| Compound | Symmetry | System | Functional | Result |
|---|---|---|---|---|
| RbGaCr₂O₈ | #12 | (001) face, terminated by half a layer of Rb, with O beneath | r²SCAN | energy of filled surface states above the top of the valence band 0.16 eV; scalar surface stress ½ Tr f (positive if tensile) -0.2 N/m |
| Cs2NaInF6 | Fm-3m | (111) surface, ending in half a plane of Na over CsF3 | r²SCAN | energy of filled surface states above the top of the valence band 0.38 eV; scalar surface stress ½ Tr f (positive if tensile) -0.3 N/m |
| Fe(TeO₃)F | #14 | (010) face, terminated by F (out of O₂F), with half a layer of Fe, Te, O, O₂F, 2 O (out of O₂F) and O beneath | r²SCAN+U | energy of filled surface states above the top of the valence band 0.12 eV; energy separation of unfilled surface states below the conduction-band bottom 0.12 eV; scalar surface stress ½ Tr f (positive if tensile) -0.3 N/m |
| LaMnSbO₆ | #149 | (0001) face, terminated by half a layer of La, with 3 O beneath | r²SCAN+U | energy of filled surface states above the top of the valence band 0.54 eV; energy separation of unfilled surface states below the conduction-band bottom 0.15 eV; scalar surface stress ½ Tr f (positive if tensile) -1.6 N/m |
| BaNi(SO₄)₂ | #12 | (110) face, O-terminated, with S, O and 2 O beneath | r²SCAN+U | energy of filled surface states above the top of the valence band 0.88 eV; energy separation of unfilled surface states below the conduction-band bottom 0.52 eV; scalar surface stress ½ Tr f (positive if tensile) 0.1 N/m |
| Mg₃NF₃ | #221 | (110) face, terminated by half a layer of Mg₂F₂, with MgNF beneath | r²SCAN | energy of filled surface states above the top of the valence band 0.13 eV; energy separation of unfilled surface states below the conduction-band bottom 1.84 eV; scalar surface stress ½ Tr f (positive if tensile) 0.9 N/m |
| CaB4O7 | Pmn21 | (010) surface, ending in 2 O over CaB2 | r²SCAN | energy of filled surface states above the top of the valence band 0.75 eV; energy separation of unfilled surface states below the conduction-band bottom 1.19 eV; scalar surface stress ½ Tr f (positive if tensile) -0.4 N/m |
| BaHfSi₃O₉ | #188 | (0001) face, terminated by half a layer of BaHf, with 3 O beneath | r²SCAN | energy of filled surface states above the top of the valence band 0.71 eV; energy separation of unfilled surface states below the conduction-band bottom 3.90 eV; scalar surface stress ½ Tr f (positive if tensile) -2.2 N/m |
| BaMg₂F₆ | #123 | (100) face, terminated by half a layer of BaF₂, with Mg₂F₄ beneath | r²SCAN | energy of filled surface states above the top of the valence band 0.19 eV; energy separation of unfilled surface states below the conduction-band bottom 0.94 eV; scalar surface stress ½ Tr f (positive if tensile) 1.2 N/m |
| perovskite YFeO₃ | - | (121) face, O-terminated, with 2 O, O and O beneath | r²SCAN+U | energy of filled surface states above the top of the valence band 0.51 eV; scalar surface stress ½ Tr f (positive if tensile) 1.5 N/m |
| Cu2O(SO4) | C2/m | (11-1) surface, ending in half a plane of Cu over O, O, S and CuO2 | r²SCAN | energy of filled surface states above the top of the valence band 0.23 eV; energy separation of unfilled surface states below the conduction-band bottom 0.45 eV; scalar surface stress ½ Tr f (positive if tensile) -0.1 N/m |
| ZnFe₂(AsO₄)₂(OH)₂ | #14 | (010) face, terminated by OH (out of FeAsO₃H), with O, FeAsO₂ (out of FeAsO₃H), O, Zn, O and FeAsO₃H beneath | r²SCAN+U | energy of filled surface states above the top of the valence band 1.70 eV; scalar surface stress ½ Tr f (positive if tensile) 0.9 N/m |
| K2NiF4-type Rb2MgF4 | I4/mmm | (116) surface, ending in RbF over half a plane of F and Mg | r²SCAN | energy of filled surface states above the top of the valence band 0.53 eV; scalar surface stress ½ Tr f (positive if tensile) 0.1 N/m |
| ZrVO4 | C2/m | (110) surface, ending in O over O and V | r²SCAN+U | energy of filled surface states above the top of the valence band 0.25 eV; scalar surface stress ½ Tr f (positive if tensile) 1.9 N/m |
| Gd3RuO7 | Cmcm | (101) surface, ending in half a plane of O over O and O | r²SCAN | energy of filled surface states above the top of the valence band 0.69 eV; scalar surface stress ½ Tr f (positive if tensile) 0.9 N/m |
| CaGe₄O₉ | #5 | (100) face, O-terminated, with Ge (out of GeO), O (out of GeO) and O beneath | r²SCAN | energy of filled surface states above the top of the valence band 1.10 eV; scalar surface stress ½ Tr f (positive if tensile) -0.3 N/m |
| ZnPt(CN)₄ | #132 | (111) face, terminated by half a layer of Pt, with ZnCN beneath | r²SCAN | energy of filled surface states above the top of the valence band 2.53 eV; energy separation of unfilled surface states below the conduction-band bottom 1.78 eV; scalar surface stress ½ Tr f (positive if tensile) -0.4 N/m |
| YWN₃ | #40 | (100) face, YWN₃-terminated, with YWN₃ beneath | r²SCAN | energy of filled surface states above the top of the valence band 0.18 eV; scalar surface stress ½ Tr f (positive if tensile) 1.7 N/m |
| Zn₃GeF₈ | #8 | (010) face, Zn₃GeF₈-terminated, with Zn₃GeF₈ beneath | r²SCAN | energy of filled surface states above the top of the valence band 0.18 eV; scalar surface stress ½ Tr f (positive if tensile) 0.3 N/m |
| La₃ScO₆ | #148 | (01-12) face, terminated by O (out of LaO₂), with LaO (out of LaO₂) and La beneath | r²SCAN | energy of filled surface states above the top of the valence band 0.61 eV; energy separation of unfilled surface states below the conduction-band bottom 0.53 eV; scalar surface stress ½ Tr f (positive if tensile) 0.6 N/m |
| melilite-type Ba₂CuGe₂O₇ | - | (201) face, O-terminated, with O, O, O, Ge, Ge and Ba₂O beneath | r²SCAN | energy of filled surface states above the top of the valence band 0.30 eV; energy separation of unfilled surface states below the conduction-band bottom 0.38 eV; scalar surface stress ½ Tr f (positive if tensile) 0.5 N/m |
| Y₆TeO₁₂ | #148 | (0001) face, terminated by 3 O, with 3 O and 3 Y beneath | r²SCAN | energy of filled surface states above the top of the valence band 0.25 eV; scalar surface stress ½ Tr f (positive if tensile) 2.3 N/m |
| TiGe2O6 | C2/c | (11-1) surface, ending in O over Ge | r²SCAN | energy of filled surface states above the top of the valence band 0.36 eV; scalar surface stress ½ Tr f (positive if tensile) 0.1 N/m |
| CsSbSe₂ | #14 | (010) face, terminated by half a layer of Se, with Sb, Se, Cs, Cs, Se, Sb, 2 Se and Sb beneath | r²SCAN+rVV10 | energy of filled surface states above the top of the valence band 0.13 eV; scalar surface stress ½ Tr f (positive if tensile) 0.1 N/m |
| Cs₂RbFe(CN)₆ | #14 | (10-1) face, N-terminated, with C, N and N beneath | r²SCAN | energy of filled surface states above the top of the valence band 0.45 eV; scalar surface stress ½ Tr f (positive if tensile) -0.2 N/m |
| LaCrTeO₆ | #163 | (10-10) face, terminated by Cr (out of CrTe), with half a layer of O, half a layer of O, Te (out of CrTe) and La₂O₄ beneath | r²SCAN+U | energy of filled surface states above the top of the valence band 0.11 eV; energy separation of unfilled surface states below the conduction-band bottom 0.96 eV; scalar surface stress ½ Tr f (positive if tensile) 0.0 N/m |
| Sr2InAlS5 | Cmc21 | (100) surface, ending in Sr2InAlS5 over Sr2InAlS5 | r²SCAN | energy of filled surface states above the top of the valence band 0.44 eV; scalar surface stress ½ Tr f (positive if tensile) -0.2 N/m |
| Ba₃In(BO₃)₃ | #148 | (11-20) face, terminated by half a layer of Ba₂O₂, with Ba beneath | r²SCAN | energy of filled surface states above the top of the valence band 0.30 eV; scalar surface stress ½ Tr f (positive if tensile) 0.6 N/m |
| ZnAl₂O₄ spinel | #227 | (111) face, terminated by half a layer of Al, with Zn beneath | r²SCAN | energy of filled surface states above the top of the valence band 0.87 eV; energy separation of unfilled surface states below the conduction-band bottom 3.31 eV; scalar surface stress ½ Tr f (positive if tensile) -3.1 N/m |
| Ba(N3)Cl | P21/m | (010) surface, ending in Ba(N3)Cl over Ba(N3)Cl | r²SCAN | energy of filled surface states above the top of the valence band 0.37 eV; scalar surface stress ½ Tr f (positive if tensile) 0.1 N/m |
| CaZnSbF | #129 | (101) face, Ca-terminated, with ZnF beneath | r²SCAN | energy of filled surface states above the top of the valence band 0.29 eV; scalar surface stress ½ Tr f (positive if tensile) 0.0 N/m |
| Ca₂TiO₄ | #62 | (110) face, terminated by 2 O, with TiO beneath | r²SCAN | energy of filled surface states above the top of the valence band 1.54 eV; energy separation of unfilled surface states below the conduction-band bottom 0.73 eV; scalar surface stress ½ Tr f (positive if tensile) -0.1 N/m |